near-interface Ge vacancy, HfO₂/SiO₂ on (001) Si₀.₇₅Ge₀.₂₅ strained to the Si lattice, 7.3 Å into the Si₀.₇₅Ge₀.₂₅ from interface 4, the lower (001) face of Si₀.₇₅Ge₀.₂₅ against SiO₂, site bonded to 1 Ge + 3 Si; HSE (remark: one site in one model; the defect moves or rebonds away from this site; not converged with the cell's size; this method missed its lab check; includes rebonding); E_T,vert(-1→-2) − E_V(Si₀.₇₅Ge₀.₂₅) 0.78 eV; E(q = -2, geometry of q = -1) − E(q = -2, relaxed geometry) 0.19 eV; E_T,vert(-2→-1) − E_V(Si₀.₇₅Ge₀.₂₅) 0.43 eV; E(q = -1, geometry of q = -2) − E(q = -1, relaxed geometry) 0.16 eV; mass-weighted distortion ΔQ (-1/-2) 3.2 amu^½ Å